Computed values

crystal & space group & system & method & result \\
\hline
rock salt indium(II) selenide & No. 225 & (110) surface, 6.3 Å thick film & PET-OMat-S (machine-learned potential) & surface formation energy 0.23 J/m² \\
NiTeSe & P3m1 & - & optB88-vdW & DOS within ~0.4 eV of EF 0.475 states/eV per atom \\